Computed values

PtNi₂Cu₃ (P3m1) was studied in MACE-MPA-0 (machine-learned potential), where its bulk modulus equals 166 GPa.
Within hybrid DFT (HSE06), germylrubidium (P2₁/m) is found to have a bulk modulus of 10 GPa.
B2 rhodium aluminide was studied in SOGGA, where its bulk modulus equals 218 GPa.
Within PET-OMat-S (machine-learned potential), Fe₃Co₂Pt₄ (C2/m) is found to have a bulk modulus of 222 GPa.
Within DFT-PBEsol, Rh₃Cu (I4/mmm) is found to have a bulk modulus of 258 GPa.
Within DFT-PBEsol, ordered Mg₀.₅Zn₁.₅La (P4/mmm) is found to have a bulk modulus of 49 GPa.
La₃YSi₄ (Amm2) was studied in DFT-PBEsol, where its bulk modulus equals 76 GPa.
Au2AgAl (P4/mmm) was studied in DFT-PBEsol, where its bulk modulus equals 141 GPa.
Within MACE-MPA-0+D3(BJ) (machine-learned potential), Hf4S7Se (Cm) is found to have a bulk modulus of 43 GPa.
Within rVV10, GeAsSe (C2/m) is found to have a bulk modulus of 26 GPa.
Within DFT (r2SCAN), VMoSi₂Ge₂ (Aem2) is found to have a bulk modulus of 179 GPa.
Within MACE-MPA-0 (machine-learned potential), ordered Sc₀.₁₂₅In₀.₃₇₅Al₀.₅N (P3m1) is found to have a bulk modulus of 152 GPa.
Within DFT-PBEsol, K₂AlF₆ (P-3m1) is found to have a bulk modulus of 29 GPa.
Tl₅BiSe₄ (C2/m) was studied in DFT-PBEsol, where its bulk modulus equals 23 GPa.
Within PET-OMat-S (machine-learned potential), Ag₃Br₄Cl (Cm) is found to have a bulk modulus of 11 GPa.
Within SevenNet-0 (machine-learned potential), Ca3Zn9InGa2 (Fmm2) is found to have a bulk modulus of 51 GPa.
Within rVV10, AsNF₂ (Cmc2₁) is found to have a bulk modulus of 17 GPa.
Nb₅W₃ (P4/mmm) was studied in DFT-PBEsol, where its bulk modulus equals 228 GPa.
Within PET-OMat-S (machine-learned potential), Fe₆CoPd₅ (Immm) is found to have a bulk modulus of 145 GPa.
Within MACE-MPA-0 (machine-learned potential), A15 Nb₃Rh is found to have a bulk modulus of 194 GPa.
W₂Rh₃Zn (P4/mmm) was studied in DFT-PBEsol, where its bulk modulus equals 267 GPa.
Within DFT-PBEsol, FrAgSnCl6 (P312) is found to have a bulk modulus of 15 GPa.
Within DFT (LDA), Ca₂YGa₆ (P6/mmm) is found to have a bulk modulus of 55 GPa.
Pd₃Cu (P6₃/mmc) was studied in EAM (force field), where its bulk modulus equals 174 GPa.